Computed values

At the PBEsol level, As substituting for Al in Ti2AlN in P63/mmc (1 in 8) shows a density of states within about 0.4 eV of the Fermi energy of 0.436 states/eV per atom.
At the LAK level, TaMoC$_2$ in P4/mmm, No. 123 shows a volume of 11.0 Å³/atom.
According to LDA, a (110)-oriented surface of β-RbCrCl$_3$ (12.0 Å thick film) (remark: not the ground state) has a net magnetic moment μ of 0.80 μB per atom.
At the r2SCAN level, Y substituting for Sm in SmSeO3Cl in Pnma (1 in 4) shows a ΔE$_{sub}$ of -0.88 eV.
According to HSE06, Cl substituting for O (site 6 of 6) in Ca2LaNbO6 in Pc (1 in 24) has a theoretical largest energy gap near the Fermi level of 3.656 eV, a theoretical electronic gap between occupied and empty levels of 1.495 eV, a net spin magnetisation per cell of 1 μ_B and a maximum local spin moment of 0.501 μ_B.
At the r2SCAN level, Au$_4$Cu$_2$LiZn$_2$ in C2/m, No. 12 shows an average bond length from Zn to its 12 closest atoms of 2.779 Å and an average bond length from Li to its 12 closest atoms of 2.721 Å.
According to MS1, a slab cut parallel to the (100) plane of Ti$_2$RuSi$_2$ (slab thickness of about 9 Å, indexed in the ordered cell, Ti atoms nearest the surface replaced with V) has a density of states within about 0.2 eV of the Fermi energy of 0.725 states/eV per atom.
At the PBEsol level, the (001) surface of KRuO4 in I41/a (12.6 Å film) shows a net magnetic moment μ of 0.17 μB per atom.